First-principles data

r²SCAN gives a slab cut parallel to the (110) plane of scandium sulfide ScS (about 9 Å thick, with lead in place of the outermost scandium) a work function φ of 2.97 eV.

PBEsol gives Mg₄Se₇TeZn₄ [Pm] a CBM effective mass of 0.12 m0.

PBEsol gives Si_Ga in Nb₃Ga₂ intermetallic [P4/mbm] (Si doping level: 25%) a unit-cell parameter a of 6.833 Å, a unit cell dimension c of 3.476 Å, a mean distance between the dopant and its 9 nearest neighbours of 2.616 Å and a relative change in mean atomic volume of -1.278 %.

PBE predicts that a neutral O interstitial in Hf2Zr3MoN6 [Pm] (24-atom cell, from the pure elements) (remark: doubtful: it includes the strain energy of another functional's geometry) has a defect formation enthalpy ΔHf of -0.08 eV.

PBE predicts that neutral V_O (site 3 of 7) in orthorhombic La₂O₇Ti₂ [Cmc2₁] (pure-element reservoirs, 44-atom supercell) (remark: doubtful: it includes the strain energy of another functional's geometry) has a defect formation enthalpy ΔHf of 5.53 eV.

PBE predicts that the (100) surface of tantalum oxide Ta₂O₅ [Cmmm] (film 3.9 angstroms in thickness) has a conduction band minimum below the vacuum level of 3.75 eV. In the lab, Ta2O5 (phase not stated) shows an electron affinity of 3.3 eV.

revPBE predicts that rock salt CV(001) [Fm-3m] (film 10.3 angstroms in thickness) has a work function φ of 4.07 eV. Measurements on CV (Fm-3m) find a work function of 3.85 eV (298 K).

MACE-MPA-0+D3(BJ) (machine-learned potential) gives neutral V_Mo in ordered W₀.₅Mo₀.₅Se₂ [P-3m1] (pure-element reservoirs, 36-atom supercell) a defect formation enthalpy ΔHf of 3.79 eV.

PBEsol gives the (11-20) surface of GaAlN2 [R3m] (4.7 Å film) a surface formation energy of 2.27 J m-2.

PET-OMat-S (machine-learned potential) predicts that Cu3Au-type Ni₃Pt has an average volume per atom of 12.1 A^3/atom.

PBE gives the (100) surface of bismuth indium oxide BiInO₃ [Pnma] (film 6.1 angstroms in thickness) an average nearest-neighbor distance of 2.129 Å, a slab thickness d between the centres of the outermost atoms of 4.931 Å and a shortest interatomic distance of 2.097 Å.

r²SCAN gives a slab cut parallel to the (100) plane of TaW intermetallic (about 11 Å thick, with niobium in place of the outermost tantalum) a work function φ of 3.87 eV.

PBE gives the (11-20) surface of CuAl2SiN4 [P-6m2] (7.9 Å film) a density of states within about 0.2 eV of the Fermi energy of 0.175 states/eV per atom.

PBEsol gives the (110) surface of AuInSn2 [P4/mmm] (7.3 Å film) a surface formation energy of 0.48 J m-2.

r²SCAN gives the (11-20) surface of GeSb2Se4 [R-3m] (5.8 Å film) a theoretical energy gap of 0.00 eV.

PBE predicts that Ge_Ga in zinc blende GaP (substitution level 1/16) has a unit-cell parameter a of 5.522 Å, a mean distance between the dopant and its 4 nearest neighbours of 2.436 Å and a relative change in mean atomic volume of 0.948 %.

PET-OMat-S (machine-learned potential) predicts that Al4P2AsSb [Pmm2] has a G_VRH of 38.59 GPa, a Hill Young's modulus EH of 97.32 GPa, a maximum zone-centre phonon frequency ω_max of the modelled cell of 389.2 1/cm, a Poisson's ratio (Hill) of 0.261, an empirically predicted hardness HV of 5.827 GPa and a longitudinal wave speed cL in a polycrystal of 6.084 km/s.

PBE0@PBE predicts that a two-dimensional (2D) nanosheet of SSb₄SeTe₄ [Cm] (1L nanosheet) (remark: doubtful) has an ionization potential of 5.98 eV.

LDA gives Sn_Mo in CHfMoN [P3m1] (Sn doping level: 11.1%) a unit-cell parameter a of 2.980 Å, a unit cell dimension c of 5.707 Å, a mean distance between the dopant and its 6 nearest neighbours of 2.328 Å and a relative change in mean atomic volume of 1.983 %.

PBE predicts that the (010) surface of iron nickel germanide FeNiGe₂ [Pmn2₁] (film 10.9 angstroms in thickness) (remark: doubtful: it includes the strain energy of another functional's geometry) has a surface formation energy of 2.14 J m-2.

PBE predicts that O_N in rock salt NSc [Fm-3m] (O doping level: 6.25%) has a unit-cell parameter a of 4.505 Å, a mean distance between the dopant and its 6 nearest neighbours of 2.290 Å and a relative change in mean atomic volume of -0.338 %.

PBEsol gives the (110) surface of ZrTi2N3 [I4/mmm] (6.5 Å film) a work function φ of 2.66 eV.

PBEsol gives ZrGeSi4N8 [Pm] a theoretical energy gap of 2.40 eV.

PBE gives neutral V_P in ordered InAs₀.₇₅P₀.₂₅ [P-43m] (supercell of 32 atoms) (remark: doubtful) a total spin moment ms of the cell of 0.499 μ_B and a maximum atom-resolved spin moment of 0.021 μ_B.

PBEsol predicts that neutral V_O in O₃SiSr [Pm-3m] (pure-element reservoirs, 40-atom supercell) has a defect formation enthalpy ΔHf of 5.94 eV.

r²SCAN predicts that the (010) surface of AuCuSn2 [Imm2] (5.2 Å film) (remark: doubtful: it includes the strain energy of another functional's geometry) has a surface formation energy of 1.01 J m-2.

rev-vdW-DF2 predicts that a two-dimensional (2D) nanosheet of BiGeSbTe₄ [Pm] (N = 2 layers) (remark: doubtful) has a work function φ of 4.45 eV.

MS2 predicts that the (001) surface of BaSn intermetallic [Cmcm] (film 14.2 angstroms in thickness) (remark: doubtful: it includes the strain energy of another functional's geometry) has a surface formation energy of 0.56 J m-2.

PBE+D3(BJ) predicts that Ti4S4Te3Se [P3m1] has a density of states within about 0.4 eV of the Fermi energy of 0.420 states/eV per atom and a mixing energy relative to TiSSe and TiSTe in the P3m1 structure of -1.186 meV/atom.

HSE06 predicts that a sheet of As2S3 [P21/c] (1 layer) has a theoretical minimum direct band gap of 3.179 eV. Measurements on bulk As2S3 (phase not stated) find a smallest direct gap of 2.9 eV (single crystal, 10 K, strong direct-transition edge, optical absorption).

PBEsol gives InGaP2 [P3m1] a unit-cell parameter a of 3.986 Å, a unit cell dimension c of 6.593 Å, a ρ of 4.512 g/cm³, an average nearest-neighbor distance of 2.405 Å and an average distance from P to its 4 nearest neighbors of 2.453 Å.

PBEsol predicts that a two-dimensional (2D) nanosheet of 3R graphite (C) (N = 4 layers) (remark: doubtful: it includes the strain energy of another functional's geometry) has a cleaving energy of 0.01 J m-2.